First-principles data

Q: What does optB88-vdW//r2SCAN+rVV10 give for the reaction MoCl5 → MoCl4* + Cl* (opening one of the surface's Si-Si bonds) on Si(100)-(2×1) with Cl-Si-Si-Cl surface dimers (one Cl per dimer atom) (in-plane cell area 1.18 nm²) (remark: r2SCAN+rVV10 missed its lab check on barriers; a spin crossing wasn't calculated)?
A: The ETS − EIS, with the adsorbed state as initial state (IS) is 1.75 eV and the transition-state energy referenced to the reactants at infinite separation is 1.24 eV.